r2SCAN predicts that NbFeGe [Pnma] has a volume of 14.1 Å³/atom.
HISS predicts that Co₂ZrSi₂ [No. 139] has a volume of 12.9 Å³/atom.
PBEsol predicts that ScPd₃Au₃ [No. 148] has a volume of 16.1 Å³/atom.
PBEsol predicts that a (110) film of DyAl (about 10 Å thick, with Lu for the outermost Dy) has a magnetic moment of 1.17 μB/atom.
LDA predicts that a Ga_N[0] center (site 2 of 7) in Ga₆AlN₇ [No. 8] (calculated in a cell of 28 atoms) (remark: doubtful: the moment doesn't fit the electron count, so bands are partly filled on this k-mesh) has a net spin moment of the cell of 1.368 μB and a largest spin moment on one atom of 0.383 μB.
EAM (force field) predicts that Fe₂Co₂Al(0001) surface [No. 166] (4.1 Å thick film) has a surface energy of 2.16 J/m2.
PBEsol gives HfTiTe₄ [No. 74] a formation energy of -0.71 eV/atom.
r2SCAN+rVV10 predicts that Zr₂TiPt₂NiGe₃ [No. 44] has a hole mass (harmonic mean over directions) of 0.498 m_e and an energy of mixing from Ti3Pt2NiGe3 and Zr3Pt2NiGe3 in the Imm2 structure of 14.86 meV/atom.
r2SCAN gives Al substituting for Ga in V2GaC [P63/mmc] (1 in 8) a lattice constant a of 2.912 Å, a lattice constant c of 12.82 Å, a mean distance from the doped site to its 12 nearest neighbours of 2.807 Å and a change in volume per atom of 0.028 %.
HSE06 predicts that MgTi₂C(112̄0) surface [No. 160] (7.7 Å thick film) has a calculated band gap of 0.00 eV.
r2SCAN gives a neutral Pb vacancy (site 4 of 4) in Pb7HgTe8 [Pmmm] (32-atom cell, from the pure elements) a formation energy of 2.18 eV.
TASK predicts that BaWN₃(010) surface [No. 12] (7.7 Å thick film) has an electron affinity of 1.02 eV.
r2SCAN predicts that Na substituting for Zr in HfZrZn2 [P4/mmm] (1 in 8) has a lattice constant a of 3.300 Å, a lattice constant c of 6.620 Å, a mean distance from the doped site to its 8 nearest neighbours of 2.898 Å and a change in volume per atom of 0.233 %.
PBEsol predicts that copper diphosphide(001) surface [No. 14] (13.7 Å thick film) has a surface energy of 1.34 J/m2.
MS2 gives an As_N center (site 1 of 4) in Ga₂Al₅N₇ [No. 44] (dopant: As, 14.3%) a calculated gap between filled and empty levels of 0.000 eV.
r2SCAN predicts that Ti4VGe3 [C2/c] has a density of states within about 0.4 eV of the Fermi level of 0.772 states/eV per atom.
PBEsol+D3(BJ) gives Ca₂LaBiO₆ [No. 148] (remark: doubtful: it includes the strain energy of another functional's geometry) a formation energy of -2.50 eV/atom.
SOGGA gives CaNi₄Sn₆(001) surface [No. 121] (9.4 Å thick film) a work function of 4.41 eV.
HSE06 predicts that Rb₂Te₅(001) surface [No. 12] (5.1 Å thick film) has a mean distance to the nearest neighbour of 3.060 Å, a distance between the film's outermost nuclei of 3.343 Å and a shortest distance between two atoms of 2.767 Å.
r2SCAN+SOC gives Sc₂In₂S(112̄0) surface [No. 166] (5.2 Å thick film) a surface energy of 0.93 J/m2.
BEEF-vdW predicts that a H_N center (next to 2 Mg and 4 Zr) in MgZr₄N₅ [No. 87] (1 out of 15) has a density of states within about 0.4 eV of the Fermi level of 0.261 states/eV per atom.
r2SCAN gives Sn substituting for As in Na4CdAs2 [R-3m] (1 in 14) a calculated widest gap near the Fermi level of 0.423 eV and a calculated gap between filled and empty levels of 0.000 eV.
HISS gives Ta₂W₄CN₅ [No. 156] a density of states within about 0.4 eV of the Fermi level of 0.275 states/eV per atom.
HSE06 predicts that TaAsO₅(100) surface [No. 85] (6.6 Å thick film) has an ionization potential of 9.26 eV.